LAK predicts that Sr2MgN6C6O6 (R-3, #148) (remark: doubtful: it includes the strain energy of another functional's geometry) has a ΔE_f of -1.40 eV per atom.